C at the Σ13 symmetric tilt grain boundary of bcc Mo with boundary plane (431) and tilt axis [1̄11], one solute per 1.01 nm² of boundary area by RPBE (remark: only its sign in r2SCAN was checked against measurements) => solute-induced change in the work of separation per solute atom in the Rice-Wang model, solute staying where cleavage leaves it (negative = embrittling) 0.16 eV
boron at the Σ5 (310)[001] symmetric tilt grain boundary in fcc copper, one solute per 0.81 nm² of boundary area by RPBE (remark: only its sign in r2SCAN was checked against measurements) => change in Griffith work of interfacial separation per solute atom (Rice-Wang, negative if embrittling), solute at the energetically preferred site on either fracture surface 0.57 eV